First-principles data

We ran HSE06 on r2SCAN+rVV10 geometries on NaCl-type BaO with 1 Mg substituted for Ba per 16 formula units (cell relaxed at zero pressure) (remark: not checked against measurements) and found that its ΔE_mix vs. 0.937 BaO + 0.063 MgO, both rock salt is 96.1 meV per formula unit.